Simulation summary

Calculations on Cd4Hg2S4TeSe in P1 with HSE06 hybrid DFT yield a calculated minimum direct band gap of 1.112 eV.
Calculations on Ba3InO in Pm-3m with DFT (PBEsol) yield an electronic density of states near the Fermi level (within about 0.2 eV) of 0.924 states/eV per atom, a Hill-averaged shear modulus G_H of 17.54 GPa, a Hill-averaged Young's modulus of 45.36 GPa, a single-crystal elastic constant C11 of 57.36 GPa, a single-crystal elastic constant C12 of 26.06 GPa and a single-crystal elastic constant C44 of 18.93 GPa.
Calculations on WAlO4 in C2/m (+2% biaxial strain in the (001) plane) with DD-r2SCANH yield a calculated electronic band gap of 2.79 eV.
Calculations on InGaAl2SbAs3 in Cm with MACE-MPA-0 (machine-learned potential) yield a Hill-averaged shear modulus G_H of 26.56 GPa, a Hill-averaged Young's modulus of 69.43 GPa, a highest phonon frequency at q = 0 for the cell used in the calculation of 229.6 cm^-1, a Poisson's ratio (Voigt–Reuss–Hill average) of 0.307, a polycrystalline longitudinal sound velocity of 4.074 km/s and a transverse acoustic velocity v_T in polycrystalline form of 2.150 km/s.
With r2SCAN meta-GGA, we obtain for LaCr2Ge2C in P4/mmm a magnetic moment of 0.61 μ_B/atom.
With MACE-MPA-0 (machine-learned potential), we obtain for Gd3GaO6 in R3 a bulk modulus B of 127 GPa.
With r2SCAN meta-GGA, we obtain for KAl2NbO6 in R3 an E_form of -2.81 eV atom⁻¹.
With r2SCAN+SOC, we obtain for In2NP in R3m an electronic density of states near the Fermi level (within about 0.2 eV) of 0.099 states/eV per atom.